Simulation summary

Task: estimate the HSE06 result for rhombohedral SrPbF6 (No. 148) (shear strain of +2.25% between the [1-100] and [11-20] directions).
Answer: calculated band gap 6.1 eV

Q: What does BLYP give for CaZnPtGe2 (I-4m2)?
A: The calculated band gap is 0.0 eV.